Task: estimate the r2SCAN with semicore states result for an In atom (bonded to 5 O at 2.04 to 2.18 Å) in amorphous indium zinc oxide with an atomic In:Zn ratio of 2:1 (non-defective cell, melt-quench realization 5) (remark: such values missed their lab check, which had only other elements; a learned potential made the glass; the sign means little, as η is near 1).
Answer: C_Q(¹¹⁵In) 208 MHz

Q: What does HSE06 on r2SCAN geometries give for an In atom (bonded to 5 O; 3.77 Å from the defect) at an O vacancy holding one H (charge -1; as H on metal; the missing O was bonded to 4 Zn; nearest metals Zn at 1.8 Å, Zn at 1.8 Å, Zn at 2.0 Å, Zn at 2.1 Å and Zn at 2.9 Å) in amorphous indium zinc oxide with an atomic In:Zn ratio of 1:2 (remark: such values missed their lab check, which had only other elements; a learned potential made the glass; it may ionize in a larger cell; metals trap two of the electrons, and in HSE06 such forms are almost never as stable as charge +1)?
A: The C_Q(¹¹⁵In) is 202 MHz.

Task: estimate the DFT-r2SCAN result for an In atom (bonded to 4 O; to 5 O without the defect; 2.23 Å from the defect) at an O vacancy with one H 4.3 Å away (charge -1; as H on metal; the missing O was bonded to 2 In and 1 Ga; the metals nearest to the vacant site are In at 1.8 Å, In at 2.0 Å, In at 2.2 Å, In at 2.3 Å and In at 3.8 Å) in amorphous In-Ga oxide (In:Ga = 2:1) (remark: such values missed their lab check, which had only other elements; a learned potential made the glass; it may ionize in a larger cell; metals trap two of the electrons, and in HSE06 such forms are almost never as stable as charge +1).
Answer: C_Q(¹¹⁵In) 241 MHz and EFG asymmetry parameter η 0.27

Q: What does HSE06 on r2SCAN geometries give for an In atom (bonded to 6 O; 3.73 Å from the defect) at interstitial H (charge -1; as H on metal; nearest metals Zn at 1.7 Å, In at 1.9 Å, In at 3.1 Å, Zn at 3.2 Å and In at 3.2 Å) in amorphous InGaZnO_x (In/Ga/Zn molar ratio 4/1/1) (remark: such values missed their lab check, which had only other elements; a learned potential made the glass; usually not the lowest form at this charge)?
A: The C_Q(¹¹⁵In) is 122 MHz.